First-principles data

We ran r2SCAN+rVV10 on the band of the bend of OH bonded to Si (mixed with the Si-O stretch of OH bonded to Si; one mode per cell) at the reacting site before the step O-Hf(OMe)3* + H2S → O-Hf(OMe)2(SH)* + MeOH (earlier: Hf(OMe)4 monomer binds at O-H and loses OMe as MeOH) on Q³ α-cristobalite SiO₂(101) surface (4.9 SiOH nm⁻²) (1.6 nm² surface cell) (remark: not checked against measurements) and found that its integrated IR absorption intensity per cell, polarised along the surface normal is 51 km/mol.
We ran LAK on r2SCAN geometries on an O atom (bonded to 1 In and 2 Ga; 2.85 Å from the defect) at an O vacancy with one H 4.4 Å away (charge +1; as H on metal; the missing O was bonded to 1 In and 2 Ga; the metals nearest to the vacant site are Ga at 2.1 Å, Ga at 2.5 Å, In at 2.7 Å, In at 3.1 Å and Ga at 3.2 Å) in a-In-Ga-O (cation ratio In:Ga = 2:1) (remark: such values missed their lab check; a learned potential made the glass) and found that its C_Q(¹⁷O) is 5.24 MHz.
We ran HSE06 ΔSCF on r2SCAN+rVV10 geometries on a Mg atom (in C5H5Mg; bonded to 5 C, and to Ge of the surface) of the adsorbed product of the step Ge-H* + MgCp2 → Ge-Mg(C5H5)* + CpH on Ge(100)-(2×1):H with H–Ge–Ge–H dimers (θ = 0.78 nm⁻²) (remark: its lab check passed, but had no case like this; its calibration, in a metal, may not carry over; the product may have lower forms) and found that its binding energy Eb of the magnesium 2p3/2 level with respect to the vacuum level of the surface without adsorbates (calibrated to one measured line) is 55.38 eV.
When the reaction Hf(C2H5)3* + F* + C2H6(g) → Hf(C2H5)4* + HF(g) at a top Hf atom (originally bonded to 6 F) on amorphous-phase HfOF₂ (1.39 nm² supercell) is calculated with rev-vdW-DF2//r2SCAN+rVV10 (remark: not checked against measurements; one site of one small amorphous model), the ΔE of ligand uptake is 3.06 eV.
When the recoil ejection of Al from the surface of AlN(10-10) with one F on each top Al and one H on each top N (Al sitting 2.45 Å below the top atom, 4-fold coordinated to substrate N, kicked straight out along the normal, lateral cell area 0.93 nm², 0 K) is calculated with HSE06 on r2SCAN geometries (remark: not checked against measurements), the vertical dissociation energy for removing a neutral aluminum atom at fixed geometry is 14.09 eV.
We ran ωB97M-V/SMD//B3LYP-D4 on the aqueous cleavage of the Ge-O bond of Ge(GeH3)(OH)2-OGeH3 (a cluster model of germanium's native oxide) by HF with H3O⁺ (3 additional explicit water molecules, 1 M preassociated etchant, associative pathway) (remark: this method missed its lab check) and found that its ΔG‡ component at 25 °C from the electronic energy in vacuum is -150.6 kJ/mol, its implicit solvation contribution to the free energy barrier at 25 °C is 106.1 kJ/mol, its zero-point energy contribution to the Gibbs free energy of activation at 25 °C is 9.5 kJ/mol, its thermal enthalpy contribution to the Gibbs free energy of activation at 25 °C is 1.0 kJ/mol and its −TΔS contribution to ΔG‡ at 25 °C is 55.4 kJ/mol.
We ran HSE06 on an Mg-for-Ga substitution at a Ga dangling bond with three N back-bonds near the interface of Si₃N₄ on polar GaN surfaces (Si₃N₄/GaN interface 1, gallium-polar (0001) orientation of the GaN, 0.6 Å into the GaN) (remark: one site in one model; the defect moves or rebonds away from this site) and found that its total spin magnetization in charge state -2 is 0.00 μB, its minimum bond length at the Mg atom (Mg–N bond), charge state -2 is 2.031 angstrom and its Q(Mg) from IAO analysis, charge state -2 is 1.56 e.
When a surface O atom (bonded to Ir, and to C of the adsorbate; 0.9 Å above the adsorbate-free surface's top heavy atom) beside intact adsorbed CF3 on (2×2)-O_fcc/Ir(111) at θ_O = 0.25 (θ = 0.98 nm⁻²) is calculated with r2SCAN ΔSCF on r2SCAN+rVV10 geometries (remark: its lab check passed, but had no case like this; a bond of the surface opens), the O 1s BE (vs. EF, one-point calibration to experiment) is 531.02 eV.